{"formula": "Ge4Si3", "sg": "Cm", "xc": "HSE06", "calculated widest gap in the density of states around EF [eV]": 1.038, "calculated energy gap between occupied and unoccupied states [eV]": 1.038}
{"formula": "VPd5Au2", "sg": "I4/mmm", "case": "(100) surface, 7.9 Å film", "xc": "r2SCAN", "electronic density of states near the Fermi level (within about 0.2 eV) [states/eV per atom]": 0.693, "degree of spin polarisation around EF [%]": 44.83, "highest spin moment of any atom [μ_B]": 1.357}
{"formula": "T′-lanthanum cuprate", "sg": "I4/mmm", "case": "Pb atom occupying a Cu lattice site, 1 in 5", "xc": "r2SCAN", "electronic density of states near the Fermi level (within about 0.4 eV) [states/eV per atom]": 0.103}
{"formula": "CoNi3Al4", "sg": "Pmmm", "case": "Cd atom occupying an Al lattice site (next to 4 Co and 4 Ni), 1 in 16", "xc": "PBEsol", "electronic density of states near the Fermi level (within about 0.4 eV) [states/eV per atom]": 0.529}
{"formula": "Hg3S2Se", "sg": "Cmc21", "case": "(010) surface, 7.3 Å film", "xc": "r2SCAN", "surface formation energy [J m⁻²]": 0.18}
{"formula": "Ti2TaP", "sg": "Cmcm", "xc": "HSE06", "formation energy from the elements [eV per atom]": -0.90}
{"formula": "WAlO4", "sg": "C2/m", "case": "Sb atom occupying a W lattice site, 1 in 6", "xc": "LDA", "remark": "doubtful", "net spin magnetic moment per cell [μ_B]": 0.014, "highest spin moment of any atom [μ_B]": 0.004}
{"formula": "Zr3C2", "sg": "R-3m", "case": "(11-20) surface, 5.0 Å film", "xc": "SevenNet-l3i5 (machine-learned potential)", "surface formation energy [J m⁻²]": 2.22}
{"formula": "YNi2CuGa4", "sg": "R-3m", "case": "(11-20) surface, 4.1 Å film", "xc": "r2SCAN", "work function Φ [eV]": 4.37}
{"formula": "Ruddlesden-Popper Rb3Cd2Cl7", "case": "(001) surface, 13.1 Å film", "xc": "LDA", "ionization potential (IP) [eV]": 6.09}
{"formula": "Hf4IrAu", "sg": "P4/mmm", "case": "(110) surface, 9.1 Å film", "xc": "HSE06", "electronic density of states near the Fermi level (within about 0.2 eV) [states/eV per atom]": 0.563}
{"formula": "Ca2RuGa3", "sg": "P63/mmc", "xc": "r2SCAN", "calculated electronic band gap [eV]": 0.00}
{"formula": "Pd3S", "sg": "Cmcm", "case": "(100) surface, 11.0 Å film", "xc": "PBEsol", "surface formation energy [J m⁻²]": 1.54}
{"formula": "La5NS4", "sg": "R-3m", "case": "(11-20) surface, 6.0 Å film", "xc": "HISS", "electronic density of states near the Fermi level (within about 0.2 eV) [states/eV per atom]": 0.418}
{"formula": "Pb6SnTe7", "sg": "R-3", "xc": "r2SCAN", "calculated widest gap in the density of states around EF [eV]": 0.897, "calculated energy gap between occupied and unoccupied states [eV]": 0.897}
{"formula": "Ba2MgCd", "sg": "P4/mmm", "xc": "PBEsol", "formation energy from the elements [eV per atom]": -0.18}
{"formula": "Bi3Sb3S2Te7", "sg": "P1", "xc": "rVV10", "harmonic average of the effective mass of holes over crystal directions [m0]": 0.216}
{"formula": "MgCd4Zn3O8", "sg": "P3m1", "case": "neutral Cd interstitial, 48-atom cell", "xc": "r2SCAN", "max. displacement of host atoms [angstrom]": 2.462}
{"formula": "Pd6AgSb", "sg": "P4/mmm", "case": "Cd atom occupying an Ag lattice site, 1 in 4", "xc": "PBEsol", "energy of substitution [eV]": -0.95}
{"formula": "Sr8N4O", "sg": "F-43m", "case": "(001) surface, 5.4 Å film", "xc": "mBEEF", "calculated electronic band gap [eV]": 0.00}
{"formula": "Pd5HgAs", "sg": "P4/mmm", "case": "neutral B interstitial, 28-atom cell, from the pure elements", "xc": "r2SCAN", "defect formation enthalpy ΔHf [eV]": 0.62}
{"formula": "Ta7Mo", "sg": "I4/mmm", "case": "(100) surface, 6.9 Å film", "xc": "HSE06", "calculated electronic band gap [eV]": 0.00}
{"formula": "AgCuSbS4", "sg": "Imma", "case": "neutral antisite Cu on the Sb sublattice, 28-atom cell, from the pure elements", "xc": "MACE-MPA-0 (machine-learned potential)", "defect formation enthalpy ΔHf [eV]": 1.21}
{"formula": "MgRuIrGe", "sg": "F-43m", "case": "Sn atom occupying a Mg lattice site, 1 in 8", "xc": "LDA", "electronic density of states near the Fermi level (within about 0.4 eV) [states/eV per atom]": 0.339}